DFT results

reaction Ru(dmpd)* → Ru* + dmpd* on Ru(0001), dmpd: 2,4-dimethylpentadienyl
functional: harmonic transition-state theory on rev-vdW-DF2
remark: this method missed its lab check on barriers; the barrier may be too low, as DFT didn't follow the whole path
log10 k_fwd (s⁻¹) at 200 °C: 4.7
log10 k_fwd (s⁻¹) at 300 °C: 6.0
log10 k_fwd (s⁻¹) at 400 °C: 6.8
log10 of the reverse reaction rate per site in s⁻¹ at unit coverages and 300 °C: 2.7

reaction Rh(acac)3* + O* → Rh(acac)2* + CH3C(O)2CHC(CH3)O* on Rh(111) precovered with 5.1 O per nm², 1.57 nm² cell, acac: acetylacetonate
functional: harmonic transition-state theory on RPBE//rev-vdW-DF2
remark: the barrier may be too low, as DFT didn't follow the whole path; DFT didn't follow the whole path; may be too fast, as any rise to the separated fragments isn't counted
log10 of the forward rate constant in site⁻¹ s⁻¹ at 200 °C and unit coverages: -2.9
log10 of the forward rate constant in site⁻¹ s⁻¹ at 300 °C and unit coverages: 0.1
log10 of the forward rate constant in site⁻¹ s⁻¹ at 400 °C and unit coverages: 2.1

the reaction C2H2* → 2 CH* on Al/Ni-terminated NiAl(110)
functional: harmonic transition-state theory on r²SCAN+rVV10//rev-vdW-DF2
remark: the same calculation in rev-vdW-DF2 missed its lab check on barriers
log10 k_fwd (s⁻¹) at 200 °C: -3.0
log10 k_fwd (s⁻¹) at 300 °C: -0.2
log10 k_fwd (s⁻¹) at 400 °C: 1.8
log10 of the reverse reaction rate per site in s⁻¹ at unit coverages and 300 °C: 3.7
log10 of the reaction probability per incident gas molecule at 300 °C: 0.0

the reaction CH3CH(CH3)C(CH3)CH3* → CH3C(CH3)C(CH3)CH3* + H* on Al-terminated RuAl(100)
functional: harmonic transition-state theory on r²SCAN+rVV10//rev-vdW-DF2
remark: the same calculation in rev-vdW-DF2 missed its lab check on barriers
log10 k_fwd (s⁻¹) at 200 °C: 2.5
log10 k_fwd (s⁻¹) at 300 °C: 4.4
log10 k_fwd (s⁻¹) at 400 °C: 5.8
log10 of the reverse reaction rate per site in s⁻¹ at unit coverages and 300 °C: 10.1

the reaction TiBr4* → TiBr3* + Br* on Si-terminated C54-TiSi2(111) precovered with 8.8 Br per nm², 1.36 nm² cell
functional: harmonic transition-state theory on optB88-vdW//rev-vdW-DF2
remark: the same calculation in rev-vdW-DF2 missed its lab check on clean surfaces' barriers; the surface itself rearranges; it may split as it lands; the layer has a lower arrangement that the search missed; the barrier may be too high, as the path starts above the reactants' lowest state; the layer rearranges into a higher form than its reference, and a lower one may exist; the search may have missed a lower arrangement of the layer; may include a further rebuilding of the surface; the layer is metastable; DFT didn't follow the whole path; may be too fast, as any rise to the separated fragments isn't counted
log10 k_fwd (s⁻¹) at 200 °C: -17.9
log10 k_fwd (s⁻¹) at 300 °C: -12.6
log10 k_fwd (s⁻¹) at 400 °C: -9.0

on Ir(111), the step Ir(cyclo-CCHCHCHCH)(CO)2(a) → Ir(CO)2(a) + cyclo-CCHCHCHCH(a)
functional: harmonic transition-state theory on r²SCAN+rVV10//rev-vdW-DF2
remark: the same calculation in rev-vdW-DF2 missed its lab check on barriers
log10 k_fwd (s⁻¹) at 200 °C: 3.8
log10 k_fwd (s⁻¹) at 300 °C: 5.6
log10 k_fwd (s⁻¹) at 400 °C: 6.8
log10 of the reverse reaction rate per site in s⁻¹ at unit coverages and 300 °C: 11.6

Al(CH2CHCH2)(N(CH3)2)* → Al(CH2CHCH2)* + N(CH3)2* on Al/Rh-terminated RhAl(110)
functional: harmonic transition-state theory on RPBE//rev-vdW-DF2
log10 k_fwd (s⁻¹) at 200 °C: 4.8
log10 k_fwd (s⁻¹) at 300 °C: 6.3
log10 k_fwd (s⁻¹) at 400 °C: 7.4
log10 of the reverse reaction rate per site in s⁻¹ at unit coverages and 300 °C: 10.3

N(CH3)2(a) + CH3OH(a) → HN(CH3)2(a) + CH3O(a) on a Mo(111) surface
functional: harmonic transition-state theory on RPBE//rev-vdW-DF2
log10 of the forward rate constant in site⁻¹ s⁻¹ at 200 °C and unit coverages: 11.6
log10 of the forward rate constant in site⁻¹ s⁻¹ at 300 °C and unit coverages: 11.8
log10 of the forward rate constant in site⁻¹ s⁻¹ at 400 °C and unit coverages: 11.9
log10 of the reverse reaction rate per site in s⁻¹ at unit coverages and 300 °C: 6.3

reaction Zn(Me-amd)* → Zn* + Me-amd* on Cu(111), Me-amd: N,N'-dimethylacetamidinate
functional: harmonic transition-state theory on optB88-vdW//rev-vdW-DF2
remark: the same calculation in rev-vdW-DF2 missed its lab check on barriers; the saddle has no imaginary mode on a rigid slab
log10 k_fwd (s⁻¹) at 200 °C: 11.9
log10 k_fwd (s⁻¹) at 300 °C: 11.9
log10 k_fwd (s⁻¹) at 400 °C: 12.0
log10 of the reverse reaction rate per site in s⁻¹ at unit coverages and 300 °C: 11.4

the reaction MoOI3* → MoI3* + O* on Si-terminated hexagonal MoSi2(10-11)
functional: harmonic transition-state theory on r²SCAN+rVV10//rev-vdW-DF2
remark: the same calculation in rev-vdW-DF2 missed its lab check on barriers; the surface itself rearranges; the saddle has no imaginary mode on a rigid slab
log10 k_fwd (s⁻¹) at 200 °C: 7.4
log10 k_fwd (s⁻¹) at 300 °C: 8.3
log10 k_fwd (s⁻¹) at 400 °C: 9.0
log10 of the reverse reaction rate per site in s⁻¹ at unit coverages and 300 °C: 5.2

reaction Rh(Me-amd)(CO)2* → Rh(CO)2* + Me-amd* on Si-terminated MnP-type RhSi(011) (axes b < a < c), Me-amd: N,N'-dimethylacetamidinate
functional: harmonic transition-state theory on RPBE//rev-vdW-DF2
remark: no saddle, as the path falls straight to the products
log10 k_fwd (s⁻¹) at 200 °C: 11.3
log10 k_fwd (s⁻¹) at 300 °C: 11.5
log10 k_fwd (s⁻¹) at 400 °C: 11.7
log10 of the reaction probability per incident gas molecule at 300 °C: 0.0

the reaction ScCl3* → ScCl2* + Cl* on Al/Sc-terminated Al3Sc(111) precovered with 10.3 Sc per nm², 1.16 nm² cell
functional: harmonic transition-state theory on optB88-vdW//rev-vdW-DF2
remark: the same calculation in rev-vdW-DF2 missed its lab check on clean surfaces' barriers; it may split as it lands; may be too fast, as any rise to the separated fragments isn't counted
log10 k_fwd (s⁻¹) at 200 °C: 8.5
log10 k_fwd (s⁻¹) at 300 °C: 9.2
log10 k_fwd (s⁻¹) at 400 °C: 9.7

the reaction H2* + Cl* → HCl* + H* on Al-terminated γ-TiAl(110)
functional: harmonic transition-state theory on r²SCAN+rVV10//rev-vdW-DF2
remark: the same calculation in rev-vdW-DF2 missed its lab check on barriers; a lower path, on which other bonds change too, may exist; the slab's lower magnetic state isn't used
log10 of the forward rate constant in site⁻¹ s⁻¹ at 200 °C and unit coverages: -5.0
log10 of the forward rate constant in site⁻¹ s⁻¹ at 300 °C and unit coverages: -2.3
log10 of the forward rate constant in site⁻¹ s⁻¹ at 400 °C and unit coverages: -0.4
log10 of the reverse reaction rate per site in s⁻¹ at unit coverages and 300 °C: 4.2

elementary step CH2N* + * → CH2* + N* on tetragonal WSi2(112) with Si termination
functional: harmonic transition-state theory on rev-vdW-DF2
remark: this method missed its lab check on barriers; the surface itself rearranges
log10 k_fwd (s⁻¹) at 200 °C: 3.2
log10 k_fwd (s⁻¹) at 300 °C: 4.9
log10 k_fwd (s⁻¹) at 400 °C: 6.2
log10 of the reverse reaction rate per site in s⁻¹ at unit coverages and 300 °C: 0.6

dissociation of adsorbed HI into adsorbed H and I on Si-terminated Mo3Si(110)
functional: harmonic transition-state theory on r²SCAN+rVV10//rev-vdW-DF2
remark: the same calculation in rev-vdW-DF2 missed its lab check on barriers
log10 k_fwd (s⁻¹) at 200 °C: 11.9
log10 k_fwd (s⁻¹) at 300 °C: 12.1
log10 k_fwd (s⁻¹) at 400 °C: 12.2
log10 of the reverse reaction rate per site in s⁻¹ at unit coverages and 300 °C: 3.7
log10 of the reaction probability per incident gas molecule at 300 °C: 0.0

reaction Ti(CH3CH(CH3)O)N* → TiN* + CH3CH(CH3)O* on N/Ti-terminated TiN(100)
functional: harmonic transition-state theory on rev-vdW-DF2
remark: this method missed its lab check on barriers
log10 k_fwd (s⁻¹) at 200 °C: -4.2
log10 k_fwd (s⁻¹) at 300 °C: -1.3
log10 k_fwd (s⁻¹) at 400 °C: 0.8
log10 of the reverse reaction rate per site in s⁻¹ at unit coverages and 300 °C: 8.4

iodine abstraction by the Si-terminated NiSi2(111) surface (SiI3N(C(CH3)(NCH(CH3)2))(CH(CH3)2)* → SiI2N(C(CH3)(NCH(CH3)2))(CH(CH3)2)* + I*)
functional: harmonic transition-state theory on rev-vdW-DF2
remark: this method missed its lab check on barriers; a lower, chelated state may have been missed; the barrier may be too low, as DFT didn't follow the whole path
log10 k_fwd (s⁻¹) at 200 °C: 10.4
log10 k_fwd (s⁻¹) at 300 °C: 10.8
log10 k_fwd (s⁻¹) at 400 °C: 11.1

loss of one Br atom from adsorbed WBr4 to the W(110) surface, leaving WBr3* and Br*
functional: harmonic transition-state theory on rev-vdW-DF2
remark: this method missed its lab check on barriers; the barrier may be too low, as DFT didn't follow the whole path; a reactant or product has no intact minimum
log10 k_fwd (s⁻¹) at 200 °C: 10.9
log10 k_fwd (s⁻¹) at 300 °C: 11.2
log10 k_fwd (s⁻¹) at 400 °C: 11.4

CHCHCHCHC* → CHCCHCHC* + H* on the Al-terminated θ-CuAl2(001) surface
functional: harmonic transition-state theory on RPBE//rev-vdW-DF2
log10 k_fwd (s⁻¹) at 200 °C: 7.3
log10 k_fwd (s⁻¹) at 300 °C: 8.4
log10 k_fwd (s⁻¹) at 400 °C: 9.1
log10 of the reverse reaction rate per site in s⁻¹ at unit coverages and 300 °C: 5.4

bond-breaking step that turns adsorbed CH2OH into adsorbed CHOH plus hydrogen adatom on Al/Ir-terminated IrAl(110)
functional: harmonic transition-state theory on RPBE//rev-vdW-DF2
log10 k_fwd (s⁻¹) at 200 °C: 6.7
log10 k_fwd (s⁻¹) at 300 °C: 7.8
log10 k_fwd (s⁻¹) at 400 °C: 8.5
log10 of the reverse reaction rate per site in s⁻¹ at unit coverages and 300 °C: 2.7

loss of one I atom from adsorbed SiCl3I to the surface, forming SiCl3* and I*, on Si-terminated NbSi2(10-12)
functional: harmonic transition-state theory on RPBE//rev-vdW-DF2
remark: the reactant is unbound in this method, so this means little
log10 k_fwd (s⁻¹) at 200 °C: 9.1
log10 k_fwd (s⁻¹) at 300 °C: 9.7
log10 k_fwd (s⁻¹) at 400 °C: 10.2

surface reaction CNH2(ads) → NH2(ads) + C(ads) on Mo/N-terminated β-Mo2N(001)
functional: harmonic transition-state theory on r²SCAN+rVV10//rev-vdW-DF2
remark: the same calculation in rev-vdW-DF2 missed its lab check on barriers
log10 k_fwd (s⁻¹) at 200 °C: 7.8
log10 k_fwd (s⁻¹) at 300 °C: 8.8
log10 k_fwd (s⁻¹) at 400 °C: 9.5
log10 of the reverse reaction rate per site in s⁻¹ at unit coverages and 300 °C: -0.2

surface reaction CH3CH2CH2C(a) → CH3CH2CHC(a) + H(a) on the Si termination of TiSi(210) (unit cell axes b < c < a)
functional: harmonic transition-state theory on r²SCAN+rVV10//rev-vdW-DF2
remark: the same calculation in rev-vdW-DF2 missed its lab check on barriers
log10 k_fwd (s⁻¹) at 200 °C: 7.6
log10 k_fwd (s⁻¹) at 300 °C: 8.6
log10 k_fwd (s⁻¹) at 400 °C: 9.3
log10 of the reverse reaction rate per site in s⁻¹ at unit coverages and 300 °C: 10.2

the reaction CH3N(C)CH2C* → CH3NC* + CH2C* on Al/Co-terminated CoAl(110)
functional: harmonic transition-state theory on rev-vdW-DF2
remark: this method missed its lab check on barriers
log10 k_fwd (s⁻¹) at 200 °C: 4.2
log10 k_fwd (s⁻¹) at 300 °C: 6.0
log10 k_fwd (s⁻¹) at 400 °C: 7.3
log10 of the reverse reaction rate per site in s⁻¹ at unit coverages and 300 °C: 2.5

decomposition SiH2CH2CHCH2* → SiHCH2CHCH2* + H* over Si-terminated PtSi(011), indexed with b < a < c
functional: harmonic transition-state theory on r²SCAN+rVV10//rev-vdW-DF2
remark: the same calculation in rev-vdW-DF2 missed its lab check on barriers
log10 k_fwd (s⁻¹) at 200 °C: 11.0
log10 k_fwd (s⁻¹) at 300 °C: 11.3
log10 k_fwd (s⁻¹) at 400 °C: 11.5
log10 of the reverse reaction rate per site in s⁻¹ at unit coverages and 300 °C: 5.6

the reaction Ni(EtCp)* + H* → Ni* + EtCpH* on Ni/Si-terminated NiSi(111), EtCpH: 1-ethylcyclopentadiene
functional: harmonic transition-state theory on r²SCAN+rVV10//rev-vdW-DF2
remark: the same calculation in rev-vdW-DF2 missed its lab check on barriers; the saddle is only one stage's, and another may be higher; DFT didn't follow the whole path
log10 of the forward rate constant in site⁻¹ s⁻¹ at 200 °C and unit coverages: -9.6
log10 of the forward rate constant in site⁻¹ s⁻¹ at 300 °C and unit coverages: -5.5
log10 of the forward rate constant in site⁻¹ s⁻¹ at 400 °C and unit coverages: -2.7
log10 of the reverse reaction rate per site in s⁻¹ at unit coverages and 300 °C: -1.3

C2 dissociation (C2* → 2 C*) on the Si termination of CoSi2(111)
functional: harmonic transition-state theory on optB88-vdW//rev-vdW-DF2
remark: the same calculation in rev-vdW-DF2 missed its lab check on barriers; the saddle has no imaginary mode on a rigid slab; the barrier may be too low, as DFT didn't follow the whole path
log10 k_fwd (s⁻¹) at 200 °C: -10.8
log10 k_fwd (s⁻¹) at 300 °C: -6.7
log10 k_fwd (s⁻¹) at 400 °C: -3.8

reaction TiCpCl2* + AlH(CH3)2Cl* → TiHCpCl2* + Al(CH3)2Cl* on Al-terminated Al3Ti(110)
functional: harmonic transition-state theory on optB88-vdW//rev-vdW-DF2
remark: the same calculation in rev-vdW-DF2 missed its lab check on barriers; a much lower path may exist
log10 of the forward rate constant in site⁻¹ s⁻¹ at 200 °C and unit coverages: 2.2
log10 of the forward rate constant in site⁻¹ s⁻¹ at 300 °C and unit coverages: 4.0
log10 of the forward rate constant in site⁻¹ s⁻¹ at 400 °C and unit coverages: 5.4

CH2OH* dissociation to CHOH* + H* on Ni-terminated δ-Ni2Si(100) (cell axes ordered b < a < c)
functional: harmonic transition-state theory on RPBE//rev-vdW-DF2
log10 k_fwd (s⁻¹) at 200 °C: 9.2
log10 k_fwd (s⁻¹) at 300 °C: 9.9
log10 k_fwd (s⁻¹) at 400 °C: 10.5
log10 of the reverse reaction rate per site in s⁻¹ at unit coverages and 300 °C: 10.6